Sc3In2AlN6 in P2/m, substitutional Pb impurity at the In site, 1 in 4 | PBEsol | energy of substitution 2.24 eV
SrTa4O11 in P6322, Mo substituting for Ta (site 2 of 2), 1 in 8 | HSE06 (remark: doubtful) | maximum atom-resolved spin moment 0.609 Bohr magnetons
Ru4Al in I4/m | PBEsol | cell volume per atom 13.5 Å3/atom
Ru4Rh3Ni in P-6m2, substitutional Fe impurity at the Rh site (next to 6 Rh and 6 Ru), 8.33% Fe | PBEsol | cell parameter a 2.677 Å | lattice parameter c 16.81 Å | average nearest-neighbor distance at the 12-coordinate dopant site 2.657 Å | per-atom volume change ΔV/V0 -0.499 %
Y4RuCu3 in P4/mmm, (110)-oriented surface, 9.6 Å film | HSE06 | calculated energy gap 0.00 eV
C14 Mg2Lu in P63/mmc, (10-10) surface, 15.4 Å film | r²SCAN | surface energy per unit area 1.00 J m⁻²
NbVAl6 in P4/mmm, substitutional Ti impurity at the vanadium site, 1 in 4 | r²SCAN | cell parameter a 3.801 Å | lattice parameter c 8.453 Å | average nearest-neighbor distance at the 12-coordinate dopant site 2.781 Å | per-atom volume change ΔV/V0 0.977 %
hexagonal diamond Si, substitutional W impurity, 1 in 36 | MS-B86bl (remark: doubtful: it includes the strain energy of another functional's geometry) | energy of substitution 4.33 eV